Crystal  Symmetry  Case  Theory  Remark  Formation energy [eV]
TaW2Si6  C2/m  neutral W vacancy, 27-atom cell, from the pure elements  MACE-MPA-0 (machine-learned potential)  -  3.0
B20 PtAl  P213  neutral Al-on-Pt antisite, 32-atom cell, Al-rich  MACE-MPA-0 (machine-learned potential)  -  0.1
ordered Ge₀.₆₂₅Si₀.₃₇₅  P3m1  neutral Si vacancy (site 1 of 3), 32-atom cell, Ge-rich  MACE-MPA-0 (machine-learned potential)  -  1.9
alpha-SnO  P4/nmm  neutral Sn vacancy, under -0.75% of biaxial strain in the (001) plane, 32-atom cell, O-rich  SevenNet-l3i5 (machine-learned potential)  doubtful: it includes the strain energy of another functional's geometry  -1.1
lanthanum aluminum oxide LaAlO₃  I4/mcm  neutral Al-on-La antisite, 40-atom cell, from the pure elements  r2SCAN  doubtful: it includes the strain energy of another functional's geometry  6.3
TaRu₃ intermetallic  Pm-3m  neutral Ru vacancy, 32-atom cell, Ta-rich  PBE  doubtful: it includes the strain energy of another functional's geometry  1.9
scandium zinc aluminum oxide ScZnAlO₄  R3m  neutral O vacancy (next to 3 Sc and 1 Zn), under -3% of biaxial strain in the (0001) plane (on the ordered crystal's own axes), 28-atom cell, from the pure elements  PBEsol  -  5.5
yttrium scandium indium nitride Y₃Sc₄InN₈  Pm  neutral Y vacancy (site 3 of 3), 32-atom cell, from the pure elements  PBEsol  doubtful: it includes the strain energy of another functional's geometry  9.3
Ti3Ta3Ru4Cu2  P-3m1  neutral Ti vacancy (8-fold site), 36-atom cell, from the pure elements  PET-OMat-S (machine-learned potential)  -  2.3
ordered MoS₁.₅Se₀.₅  Pmn2₁  neutral Mo vacancy (next to 3 S and 3 Se), 24-atom cell, from the pure elements  revTPSS  doubtful: it includes the strain energy of another functional's geometry  5.9
Mo₃W₂S₃Se₇  Cm  neutral W vacancy (next to 2 S and 4 Se), 30-atom cell, from the pure elements  MS2  doubtful: it includes the strain energy of another functional's geometry  5.4
Al₂Ga₂GeO₈  Cm  neutral Al vacancy (6-fold site), 26-atom cell, from the pure elements  revPBE  doubtful: it includes the strain energy of another functional's geometry  11.9
ordered Ge₁.₅Si₁.₅N₄  Pm  neutral Ge-on-Si antisite (site 1 of 3), 28-atom cell, from the pure elements  PBEsol  -  2.4
AlSrGeH  P3m1  neutral Sr vacancy, 36-atom cell, from the pure elements  PBEsol+D3(BJ)  doubtful: it includes the strain energy of another functional's geometry  5.0
Ga₃N₂P  P3m1  neutral Ga-on-N antisite (site 3 of 4), 36-atom cell, from the pure elements  PBEsol  -  3.8
ordered MgSe₀.₂₅Te₀.₇₅  P3m1  neutral Mg vacancy (site 2 of 4), under -1% of biaxial strain in the (0001) plane (on the ordered crystal's own axes), 32-atom cell, from the pure elements  SevenNet-0 (machine-learned potential)  -  2.1
Si7C3  Cm  neutral Si vacancy (site 7 of 7), 30-atom cell, Si-rich  PBEsol  doubtful: it includes the strain energy of another functional's geometry  -0.8
tetragonal Pt₂Si  -  neutral Pt-on-Si antisite, 24-atom cell, Si-rich  PBE  doubtful: it includes the strain energy of another functional's geometry  5.1
strontium gallium aluminum germanide Sr₂GaAl₂Ge  Pmm2  neutral Ge vacancy, 24-atom cell, from the pure elements  optB88-vdW  doubtful: it includes the strain energy of another functional's geometry  2.4
ordered ZnSe₀.₂₅Te₀.₇₅  Amm2  neutral Te vacancy (site 2 of 2), 32-atom cell, from the pure elements  PW91  doubtful: it includes the strain energy of another functional's geometry  2.7
RuCu₂Al₆ intermetallic  P-3m1  neutral Cu vacancy, 36-atom cell, from the pure elements  r2SCAN  -  1.0
In4PAsSb2  R3m  neutral P-on-As antisite, 32-atom cell, from the pure elements  PBEsol  -  0.1
CuAu-ordered GaP₀.₅As₀.₅  -  neutral As-on-Ga antisite, 32-atom cell, from the pure elements  MACE-MPA-0 (machine-learned potential)  -  1.7
niobium selenide Nb₂Se₃  P-1  neutral native Se interstitial, 30-atom cell, Se-rich  PBE  -  3.1
platinum selenide PtSe₂  -  neutral Pt-on-Se antisite in a sheet, 36-atom cell, Se-rich  PBE  -  3.1
In4As3Sb  Cm  neutral Sb-on-As antisite (site 2 of 4), 32-atom cell, from the pure elements  LDA  doubtful: it includes the strain energy of another functional's geometry  0.2
MgCd2O3  P-3m1  neutral Mg vacancy, 24-atom cell, from the pure elements  SevenNet-l3i5 (machine-learned potential)  -  7.0
Mg₄GeSiO₈  P3m1  neutral O vacancy (site 4 of 4), 28-atom cell, from the pure elements  PBE+D2  doubtful: it includes the strain energy of another functional's geometry  4.3
yttrium cobalt germanide YCo₂Ge₂  I4/mmm  neutral Co vacancy, 25-atom cell, from the pure elements  LDA  doubtful: it includes the strain energy of another functional's geometry  0.9
B1 MgS  -  neutral Mg vacancy, 32-atom cell, Mg-rich  PET-MAD-S 1.6 (machine-learned potential)  -  5.6
ordered Sn₀.₆Ge₀.₄  Cm  neutral Sn vacancy (site 2 of 6), 30-atom cell, Ge-rich  r2SCAN  doubtful: it includes the strain energy of another functional's geometry  1.4
smithsonite (ZnCO3)  R-3c  neutral O interstitial, 40-atom cell, from the pure elements  SevenNet-0 (machine-learned potential)  -  2.7